Calculated properties

Within hybrid DFT (HSE06), a Mg-for-Ga substitution neighboring a Zn-for-Ga substitution (MgGa–ZnGa) in Ga1 N1 (charge 0, spin 1, about Cs symmetry, nucleus: Ga with 4 N at 1.93 to 1.95 Å, 3.76 Å from the atom with the most spin, mean of 2 alike) (remark: probably depends on the cell's size; the isotropic part lacks core polarization) is found to have a ⁶⁹Ga A-tensor eigenvalue of least magnitude of -26.8 MHz, a ⁶⁹Ga principal hyperfine coupling constant (second largest in magnitude) of -29.1 MHz and a ⁶⁹Ga A-tensor eigenvalue of largest magnitude of -29.9 MHz.